Simulation summary

We ran r2SCAN on Eu2HF3 [No. 129] (remark: the magnetic order is undecided) and found that its total magnetic moment per atom is 2.3 μ_B/atom.
We ran r2SCAN on Fe6Si2P [No. 189] and found that its total magnetic moment per atom is 1.3 μ_B/atom.
When Na2Fe(O2)(PO4) [No. 11] is calculated with r2SCAN+U, the total magnetic moment per atom is 0.0 μ_B/atom.
We ran r2SCAN on the hafnium iron cobalt silicide Hf2Fe3Co3Si4 [No. 191] and found that its total magnetic moment per atom is 0.4 μ_B/atom.
We ran r2SCAN on GaAl(BO3)2 [C2] and found that its total magnetic moment per atom is 0.0 μ_B/atom.
We ran r2SCAN on the sodium magnesium oxide Na2Mg6O7 [No. 166] and found that its total magnetic moment per atom is 0.0 μ_B/atom.
When Yb2PdPb [Fm-3m] is calculated with PBE, the total magnetic moment per atom is 0.0 μ_B/atom.
We ran PBE on the strontium copper antimonide SrCu2Sb2 [No. 129] and found that its total magnetic moment per atom is 0.0 μ_B/atom.